formula, space group, functional, formation energy [eV per atom], measured
Fe14Ru4IrGa4Te4, "P4/mmm, #123", r2SCAN, 0.00, -
NaYSn, "P-62m, #189", r2SCAN, -0.50, -
Ta3Ir12Ge2, "Amm2, #38", r2SCAN, -0.51, -
Ti9C8, "R-3, #148", r2SCAN, -1.00, -
BaO, "P-6m2, #187", r2SCAN+rVV10, -2.72, BaO (Fm-3m): formation enthalpy = -558 kJ/mol (298 K)
NaHf5Zr4Al6C12Bi2, P-3m1, r2SCAN, -0.70, -
LaCuI4, "P4/nbm, #125", r2SCAN+D4, -1.22, -
Y5Al3C4, "P4/mbm, #127", r2SCAN, -0.52, -
SmPt4B, "P6/mmm, #191", r2SCAN, -0.86, -
Hf2TiO6, P21/c, r2SCAN, -3.62, -
Co3NiCu8, "P-3m1, #164", r2SCAN, 0.08, -
Rh5Cd2SiB2, "Pmmm, #47", r2SCAN, -0.45, -
LiAgF4, I4/mcm, r2SCAN+rVV10, -1.90, -
MnHfTe, "P4/nmm, #129", r2SCAN, -0.45, -
FeAlSi, "Fdd2, #43", r2SCAN, -0.16, -
Zr8Al, "I4/mmm, #139", r2SCAN, -0.09, -
Zr2Al3C4, "P63/mmc, #194", r2SCAN, -0.61, -
Ca10Ac5P4NI20, P1, r2SCAN, -1.77, -
TiMnFeCo, "F-43m, #216", r2SCAN, -0.17, -
AlSF, P-6m2, r2SCAN, -2.18, -
Ca9Sb2(BO3)3As, "P63/mcm, #193", r2SCAN, -2.61, -
TiCoPtGa, "F-43m, #216", r2SCAN, -0.72, -
Zr6AuSn2, "P-62m, #189", PBEsol, -0.51, -
RbLiO, "P63/mmc, #194", HSE06, -1.25, -
MgCdBe2S4, "P21, #4", r2SCAN, -1.19, -
Co3RuPd2, "P4mm, #99", r2SCAN, 0.07, -
ZnIn2SnP4, "I-42m, #121", r2SCAN+rVV10, -0.30, -
Sr3Sc4O9, R3, r2SCAN, -3.52, -
YBi2ScO8, "P2/c, #13", r2SCAN+rVV10, -2.21, -
MgZnGa2S5, "Pm, #6", HSE06, -0.99, -
W3F16, P-1, r2SCAN+rVV10, -2.82, -
AlNbBr8, Cmcm, r2SCAN+rVV10, -1.10, -